Calculated properties

TiHfSr2O6 (Amm2, #38) (+1.2% uniaxial strain along [100]) was studied in DFT-PBEsol (remark: doubtful), where its mh* (harmonic average over directions) equals 1.478 m₀.
Within rev-vdW-DF2, Sn2OH2 (C2/m, #12) (+1.5% biaxial strain in the (010) plane, other dimensions held) is found to have a mh* (harmonic average over directions) of 0.318 m₀, an E(ε) − E(0) of 0.763 meV per atom and a direction-averaged in-plane stress σip (positive for tension) of 0.740 GPa.
Ti2Si3C5 (R3m, #160) (+0.8% uniaxial strain along [1-100]) was studied in DFT (r2SCAN) (remark: doubtful), where its mh* (harmonic average over directions) equals 0.757 m₀.
Rb3Au3Sb2 (R-3m) (-2.25% uniaxial strain along [0001]) was studied in DFT-PBE, where its mh* (harmonic average over directions) equals 0.466 m₀, its E(ε) − E(0) equals 1.623 meV per atom and its tension-positive uniaxial stress equals -0.659 GPa.
Within DFT-PBEsol, α-Ga4GeO8 (+2.25% shear strain between [010] and [001]) is found to have a mh* (harmonic average over directions) of 2.990 m₀, an E(ε) − E(0) of 1.458 meV per atom and a τ of 1.888 GPa.
Within DFT (r2SCAN), AlScLu2O6 (I4/m, #87) (at 16 GPa) (remark: doubtful) is found to have a mh* (harmonic average over directions) of 1.302 m₀.
BiLiNF (R3m, #160) was studied in r²SCAN+D3(BJ), where its mh* (harmonic average over directions) equals 1.378 m₀.
CuGaSSe (Cc) (at 4 GPa) was studied in DFT-PBE, where its mh* (harmonic average over directions) equals 0.279 m₀.